[HSE06] triclinic AuPbTl₂Br₆ in P1̄, No. 2: calculated band gap = 0.8 eV
[HSE06] Na2CrO4 in Cmcm: calculated band gap = 4.3 eV